La3Rh9P2 (P-3m1), As substituting for P, 1 in 4 / r2SCAN+SOC / density of states within about 0.4 eV of the Fermi level: 0.609 states/eV per atom
Sn3Si5C2Ge6 (P1), Vac_C^× defect (next to 4 Si), 32-atom cell, from the pure elements / r²SCAN (remark: doubtful) / defect formation energy: 0.0 eV
Sr4CaCdN2Bi2 (P4/mmm) / DFT-LDA / energy of formation: -1.1 eV/atom
Ti2CoGa3 (10-10) surface (P63/mmc), 4.3 Å film / GGA-PBEsol / surface energy: 1.7 J/m2
CdHg2ZnTe4 (P1), neutral Cd vacancy, 32-atom cell, from the pure elements / r²SCAN / defect formation energy: 2.4 eV
ZrNbV4 (F-43m) / r²SCAN / lattice constant a: 7.230 Å
nickel disulfide (P21/c), atomically thin sheet, 2 layers / vdW-DF3-opt2 / calculated smallest direct gap: 0.781 eV
Li2PtAl (110) surface (F-43m), 10.6 Å film / HSE (remark: doubtful: it includes the strain energy of another functional's geometry) / surface energy: 1.1 J/m2
MgZn2O3 (Pm), Cd substituting for Zn (site 4 of 4), 1 in 16 / r²SCAN / lattice constant a: 5.581 Å / lattice constant b: 3.246 Å / lattice constant c: 7.923 Å / mean distance from the doped site to its 4 nearest neighbours: 2.167 Å / change in volume per atom: 1.379 %
ZrCuGa (Imm2), Vac_Cu^× defect, 24-atom cell / HSE12s / density of states within about 0.4 eV of the Fermi level: 0.537 states/eV per atom
Li4SeO5 (001) surface (C2/c), 11.6 Å film / DFT-LDA (remark: doubtful: it includes the strain energy of another functional's geometry) / surface energy: 0.9 J/m2
Ge2PtS2Te2 (C2/m), atomically thin sheet, 1 layer / PET-OMAD-S+D3(BJ) (machine-learned potential) / energy of formation: -0.2 eV/atom
SrLaAsS (11-20) surface (R3m), 6.5 Å film / SCAN / ionization energy: 3.5 eV
WSnS4 (Cm), sheet, 1 layer / r²SCAN / work function: 6.0 eV
Y3RuAl3Sn2 (P-62m) / GGA-PBEsol / calculated band gap: 0.0 eV
K2ThAu2Te4 (C2/m) / r²SCAN / lattice constant a: 17.43 Å / lattice constant b: 4.581 Å / lattice constant c: 8.442 Å